- ZrSnSe₂Te₂ (space group P2/m): rVV10 B_0 32 GPa
- Cd₆TiO₈ (space group Fm3̄m), external pressure of 4 GPa: DFT-HSE06 theoretical band-gap energy 1.73 eV
- PS₃F (space group Pc): GLLB-SC effective mass of electrons 1.93 m_0
- GdCoSn₂ (space group Cmmm): DFT-PBEsol theoretical band-gap energy 0.00 eV
- AuNbN2 (space group R-3m): DFT (LDA) (remark: without LO-TO splitting) maximum zone-center phonon frequency (no LO-TO splitting) 759 cm⁻¹
- Sn₂HgS₃ (space group I4/mmm): r²SCAN+rVV10 volume per atom 22.8 A^3/atom
- NaLiHfTeO₆ (space group R3): DFT-PBEsol median optical transition energy 8.770 eV
- Au₃Li₇ (space group C2/m), at the lattice parameters of Au₃Ag₇: DFT-PBEsol near-Fermi-level density of states (DOS, window half-width ≈ 0.2 eV) 0.374 states/eV per atom, isotropic shear modulus μ (Hill approximation) 13.03 GPa, E_Hill 33.03 GPa, ν (Hill average) 0.267, longitudinal sound velocity v_l (polycrystalline) 2.541 km s⁻¹, polycrystalline shear wave velocity 1.433 km s⁻¹
- Pd7Cd (space group Fm-3m), -2.4% biaxial strain in the (110) plane: DFT-PBEsol volume per atom 14.7 A^3/atom
- In3AlAs2Sb2 (space group Pmm2): N12 (remark: without LO-TO splitting) maximum zone-center phonon frequency (no LO-TO splitting) 321 cm⁻¹
- SnC (space group P-6m2): PET-MAD-S 1.6 (machine-learned potential) volume per atom 14.3 A^3/atom
- Hf₃VMoC₅ (space group Cm), at the lattice parameters of Ti₃VMoC₅: DFT-r2SCAN average nearest-neighbour interatomic distance 2.098 Å, average distance from the Hf site to its 6 nearest neighbors 2.162 Å
- RePt₃ (space group P6₃/mmc): DFT-r2SCAN theoretical band-gap energy 0.00 eV
- Sn₃Bi₂Se₆ (space group P3̄1m): DFT-HSE06 (remark: doubtful: it includes the strain energy of another functional's geometry) E_f -0.33 eV per atom
- Er₂Pt₂In (space group P4/mbm): DFT-PBEsol net spin moment 1.02 μ_B/atom
- Rb3RhH6 (space group Fm-3m): DFT (LDA) effective mass of electrons 0.52 m_0
- MgCdSSe (space group R3m): DFT-r2SCAN density ρ 3.997 g/cm³, average nearest-neighbour interatomic distance 2.526 Å, lattice parameter a 4.176 Å, lattice parameter c 40.90 Å, average distance from the Cd site to its 4 nearest neighbors 2.590 Å
- TaNb2VN4 (space group Pmm2), +2% biaxial strain in the (001) plane: DFT-r2SCAN maximum first-shell V–neighbour separation r_max 2.189 Å, lattice strain Δd/d_0 of the (001) planes -1.051 %
- TaMo₂Pt₂Al₄ (space group C222), external pressure of 4 GPa: DFT-HSE06 near-Fermi-level density of states (DOS, window half-width ≈ 0.2 eV) 0.520 states/eV per atom
- Ti₆NiAl (space group Pm3̄), biaxially strained by +0.5% in the (001) plane: optPBE-vdW near-Fermi-level density of states (DOS, window half-width ≈ 0.2 eV) 1.449 states/eV per atom, strain energy per atom 0.312 meV per atom, average of the two in-plane principal stresses (tension taken as positive) 0.971 GPa
- SrCaZr₃O₈ (space group Cm): DFT-PBEsol elastic Debye temperature θ_D 444.1 K
- Zr₂PdPtGe₂ (space group Pmc2₁): DFT-PBEsol density ρ 10.40 g/cm³, average nearest-neighbour interatomic distance 2.602 Å, lattice parameter a 3.949 Å, length of lattice vector b 7.671 Å, lattice parameter c 6.634 Å, average distance from the Zr site to its 15 nearest neighbors 3.083 Å
- NaNi₂Ga (space group P6₃/mmc): HISS near-Fermi-level density of states (DOS, window half-width ≈ 0.2 eV) 0.246 states/eV per atom
- Cd4Sn2S3Se3 (space group Cm): DFT-PBEsol volume per atom 22.2 A^3/atom
- CdSnS2 (space group Pmmm): DFT-r2SCAN density ρ 5.458 g/cm³, average nearest-neighbour interatomic distance 2.768 Å, lattice parameter a 3.961 Å, length of lattice vector b 5.705 Å, lattice parameter c 11.93 Å, average distance from the Cd site to its 6 nearest neighbors 2.773 Å
- Sc₄PSeS₂ (space group P2/m), biaxially strained by -1% in the (100) plane: DFT-PBEsol volume per atom 17.8 A^3/atom
- CoNiCuAl₂ (space group P3m1): PET-OMat-S (machine-learned potential) volume per atom 13.3 A^3/atom
- CrO₂ (space group R3m): HSE06+D3(BJ) theoretical band-gap energy 0.62 eV
- AlInTa₂O₈ (space group Cm): DFT-PBEsol theoretical min. direct gap 4.358 eV
- NaSrSb (space group P6₃/mmc), -0.5% strain applied along the [11̄00] axis: rSCAN volume per atom 32.0 A^3/atom
- RbLiH₂Br₂Cl₂ (space group C2), +2.4% strain applied along the [010] axis: DFT-HSE06 effective mass of electrons 0.44 m_0
- AuAlSe2 (space group R-3m): vdW-DF2 volume per atom 25.5 A^3/atom